We ran B3LYP-D4/C-PCM on the third transition state in the aqueous cleavage of the Si-O bond of Si(OSiH3)(OH)F-OSiH3 (a cluster model of SiO2) by F⁻ with NH4⁺ (3 further explicit waters, etchant at 1 mol/L, its parts already together, associative path; at this point: Si-O breaks) and found that its Si-O bond distance (bond to the leaving group) is 2.266 Å and its abs(ν_imag) is 149 cm-1.

When the first transition state in the aqueous cleavage of the Si-O bond of Si(OH)3-OSi(NH2)3 (a cluster model of silicon oxynitride) by H3PO4 (3 further explicit waters, etchant at 1 mol/L, associative path; at this point: Si-O forms) is calculated with B3LYP-D4/C-PCM, the Si-O bond distance (bond to the leaving group) is 1.651 Å, the abs(ν_imag) is 122 cm-1, the forming Si–O bond distance is 2.221 Å and the angle between the forming bond and the leaving-group bond is 80 degrees.

When the third transition state in the aqueous cleavage of the Si-O bond of SiF3-OSi(OH)3 (a cluster model of SiO2) by acetic acid (3 further explicit waters, etchant at 1 mol/L, associative path; at this point: Si-O breaks and H transfer) is calculated with B3LYP-D4/C-PCM, the Si-O bond distance (bond to the leaving group) is 2.996 Å and the abs(ν_imag) is 55 cm-1.

We ran B3LYP-D4/C-PCM on the third transition state in the aqueous cleavage of the Si-O bond of Si(OH)3-OAl(OH)2(H2O) (a cluster model of a silicate of Al) by HF with H3O⁺ (3 further explicit waters, etchant at 1 mol/L, its parts already together, associative path; at this point: Si-O breaks) and found that its Si-O bond distance (bond to the leaving group) is 2.886 Å and its abs(ν_imag) is 52 cm-1.

When the second transition state in the aqueous cleavage of the Si-O bond of Si(OH)2-O in the ring Si(OH)2O(SiH2O) (a cluster model of strained SiO2) by H2F3⁻ (3 further explicit waters, etchant at 1 mol/L, associative path; at this point: Si-O breaks and H transfer) is calculated with B3LYP-D4/C-PCM, the Si-O bond distance (bond to the leaving group) is 2.006 Å and the abs(ν_imag) is 391 cm-1.

We ran B3LYP-D4/C-PCM on the intermediate in the aqueous cleavage of the Si-O bond of Si(OSiH3)2(O⁻)-OSiH3 (a cluster model of SiO2 in an alkali) by OH⁻ (3 further explicit waters, etchant at 1 mol/L, associative path; at this point: adduct) (remark: continuum solvation is poor at so high a charge) and found that its Si-O bond distance (bond to the leaving group) is 1.853 Å.

When the first transition state in the aqueous cleavage of the Si-O bond of Si(OH)2-O in the ring Si(OH)2O(SiH2O)4 (a cluster model of SiO2) by HF with H3PO4 (3 further explicit waters, etchant at 1 mol/L, its parts already together, associative path; at this point: Si-F forms and H transfer) is calculated with B3LYP-D4/C-PCM, the Si-O bond distance (bond to the leaving group) is 1.644 Å, the abs(ν_imag) is 196 cm-1, the forming Si–F bond distance is 2.102 Å and the angle between the forming bond and the leaving-group bond is 83 degrees.

When the third transition state in the aqueous cleavage of the Si-O bond of SiF3-OSn(OH)3 (a cluster model of a silicate of Sn) by water (3 further explicit waters, in pure water, associative path; at this point: 2 H transfers) is calculated with B3LYP-D4/C-PCM, the Si-O bond distance (bond to the leaving group) is 1.667 Å and the abs(ν_imag) is 497 cm-1.

When the second intermediate in the aqueous cleavage of the Si-O bond of Si(CH2CH2CF3)(OH)2-OSiH3 (a cluster model of a low-k film or a silane's monolayer) by HF (3 further explicit waters, etchant at 1 mol/L, associative path; at this point: adduct) is calculated with B3LYP-D4/C-PCM, the Si-O bond distance (bond to the leaving group) is 1.988 Å, the internuclear separation R(Si–F) of the new bond is 1.701 Å and the angle θ between the newly formed bond and the bond to the leaving group (LG) is 174 degrees.

When the second transition state in the aqueous cleavage of the Si-O bond of Si(OH)F2-OSiH3 (a cluster model of SiO2) by H3PO4 (4 further explicit waters, etchant at 1 mol/L, associative path; at this point: H transfer) is calculated with B3LYP-D4/C-PCM, the Si-O bond distance (bond to the leaving group) is 1.819 Å and the abs(ν_imag) is 485 cm-1.